{"formula": "CH2C(O)CHC(CH2)O adsorbed on Rh(211)", "xc": "rev-vdW-DF2", "smallest bond length between C of the adsorbate and Rh of the surface [angstrom]": 2.12, "smallest bond length between O of the adsorbate and Rh of the surface [angstrom]": 2.05, "longest C–C bond in the adsorbed species [angstrom]": 1.47, "longest C-O bond length in the adsorbate [angstrom]": 1.32}